Calculated properties

Task: estimate the r2SCAN result for ordered Cd0.75Zn0.25Pt (I4/mmm).
Answer: cell volume per atom 16.3 A^3/atom

Task: estimate the HSE06 result for MgScPdNi (F-43m).
Answer: cell volume per atom 16.0 A^3/atom